Simulation summary

When a free-standing 0.66 nm thick (112) film of NbP in I41md (6 atomic layers, unlike faces with the top one Nb-terminated, with 3.4 F atoms/nm² adsorbed in an ordered layer on the top face) is calculated with PBEsol on rescaled r2SCAN geometries (remark: not checked against measurements), the adsorption energy per F atom (against ½ F2, negative if bound, without zero-point energy) is -4.78 eV.
We ran PBEsol on rescaled r2SCAN geometries on an unsupported 1.14-nm-thick nanosheet with (110) faces, made of Cu in Fm3̄m, cubic (9-atomic-layer slab, ordered F adsorption on the top side at a coverage of 5.5 × 10¹⁴ atoms/cm²) (remark: not checked against measurements) and found that its adsorption energy per F atom (against ½ F2, negative if bound, without zero-point energy) is -3.14 eV.